DFT results

| Compound | Symmetry | Functional | Formation energy [eV per atom] |
|---|---|---|---|
| ordered MgSe0.5Te0.5 | #122 | r²SCAN+D3(BJ)+SOC | -1.2 |